r2SCAN+U run on orthorhombic Li5Co3O8 (space group F222, #22) finished: density = 4.47 g/cm³, energy above competing phases = 38 meV/atom
DFT-r2SCAN run on cubic CaMgNiH4 (space group P2_13, #198) finished: energy of formation = -0.48 eV per atom
DFT-PBE run on V3B4As2 (space group P-3m1) finished: net moment = 0.00 μB per atom
r2SCAN+U run on orthorhombic SrCoO2F (space group Pmmm, #47) finished: volume = 11.9 Å³ per atom